Computed values

[r²SCAN+U, by a search for non-collinear orders] FeO (C2/c): total magnetic moment allowing for noncollinear order = 0.00 μB per formula unit